AM05 gives Cu3TaSeS2Te (Cm) a formation enthalpy of -0.47 eV per atom.
PBEsol gives CdZn2STe2 (I-4m2) a formation enthalpy of -0.46 eV per atom.
MACE-MPA-0+D3(BJ) (machine-learned potential) predicts that Ca2ScAgO4 (P4/mmm) has a formation enthalpy of -2.55 eV per atom.
HSE06+D3(BJ) gives ZrMoS4 (Pmmn) a formation enthalpy of -1.22 eV per atom.